{"compound": "Hg2 I4 Rb2 Sn1", "space_group": "I4/mmm", "method": "r2SCAN+rVV10", "Rb 4p orbital occupancy per atom": 6.0, "Rb 4p-band center vs. EF (occupied states) [eV]": -11.85, "Hg 5d orbital occupancy per atom": 10, "Hg 5d-band center vs. EF (occupied states) [eV]": -6.72, "Sn 5s orbital occupancy per atom": 1.9, "Sn 5s-band center vs. EF (occupied states) [eV]": -6.50}
{"compound": "Cr1 O6 Ta2", "space_group": "C2/m", "method": "r2SCAN+U", "magnetic moment per atom [μB/atom]": 0.0}
{"compound": "2H-BaNiO₃", "space_group": "P6₃/mmc", "method": "r2SCAN+U shifted to the HSE06 gap", "direct absorption onset at α = 1 μm⁻¹ [eV]": 3.49, "calculated offset of the absorption onset above the band gap [eV]": 0.25, "direct absorption onset at α = 10 μm⁻¹ [eV]": 3.67, "coefficient of direct absorption for 589 nm light [per μm]": 0.00, "ideal solar cell efficiency for a 0.5 μm thick absorber with direct absorption only [%]": 1.5}
{"compound": "Eu1 H8 Mg2 Os1", "space_group": "P3̄m1", "method": "DFT-r2SCAN", "formation energy relative to the convex hull [meV atom⁻¹]": 0.0, "E_coh [eV/atom]": 3.18, "theoretical density [g/cm3]": 5.47, "heat of formation with spin-orbit effects included [eV/atom]": -0.477}
{"compound": "Au1 Cu1 In1 Pd1", "space_group": "Pmmm", "method": "DFT-r2SCAN", "calculated electronic band gap [eV]": 0.0}
{"compound": "CaPd4ZnGa2", "space_group": "R-3m", "method": "DFT-r2SCAN", "DOS(EF) [per eV per atom]": 0.36}
{"compound": "YZr3Ir2", "space_group": "Pmc21", "method": "DFT-r2SCAN", "optical absorption per unit volume of a small spherical particle in water between 400 and 700 nm [μm²/μm³]": 13, "optical absorption per unit volume of a small spherical particle in water between 700 and 1350 nm [μm²/μm³]": 5.9}
{"compound": "Lu3Pd4", "space_group": "R-3", "method": "DFT-r2SCAN", "product of resistivity and electron mean free path along the least favourable axis [×10⁻¹⁶ Ω m²]": 23.1}
{"compound": "Br6 Ir1 Mg1", "space_group": "C2/m", "system": "Ir-193 Moessbauer spectrometry", "method": "r2SCAN+rVV10", "Ir isomer shift relative to Ir metal [mm/s]": -1.23}
{"compound": "Au1 H3 Rb2", "space_group": "C2/c", "method": "DFT-r2SCAN", "shear modulus μ [GPa]": 5.4, "Young's modulus E [GPa]": 14.1, "Poisson ratio": 0.30, "theoretical density [g/cm3]": 4.48, "bulk modulus B [GPa]": 10.8, "universal anisotropy index A^U": 1.2}
{"compound": "Ce1 Gd1 S3", "space_group": "Pnma", "method": "DFT-r2SCAN", "formation energy relative to the convex hull [meV atom⁻¹]": 0.0, "E_coh [eV/atom]": 5.77, "theoretical density [g/cm3]": 5.61}
{"compound": "N1 Zn3 Zr3", "space_group": "Fd3̄m", "method": "DFT-r2SCAN", "wavelength of the reflectance dip [nm]": 440, "dip reflectance [%]": 34}
{"compound": "Ca2 P1 Pd2 Pt4", "space_group": "I4/mmm", "method": "DFT-r2SCAN", "Vzz at the Ca nucleus [×10²¹ V/m²]": -1.03, "Ca-site field-gradient asymmetry parameter": 0.00, "Ca quadrupolar coupling constant CQ (absolute value) [MHz]": 1.01, "position of the highest-frequency peak in the calcium NQR spectrum [MHz]": 0.217, "Vzz at the P nucleus [×10²¹ V/m²]": 1.78, "P-site field-gradient asymmetry parameter": 0.00}
{"compound": "Fe2 K1 S2", "space_group": "I4/mmm", "method": "DFT-r2SCAN", "magnetic moment per atom [μB/atom]": 0.0}
{"compound": "Al4 Ca1 Ga2 Pd1", "space_group": "P4/mmm", "method": "DFT-r2SCAN", "cell volume per atom [Å3/atom]": 19}
{"compound": "As1 Br1 Ca2", "space_group": "C2/c", "method": "r2SCAN+rVV10 shifted to the HSE06 gap", "principal refractive index at 589 nm (17° from a)": 2.60, "refractive index for 589 nm light polarised parallel to the b-axis": 2.66, "RI at 589 nm (17° from the c axis)": 2.75}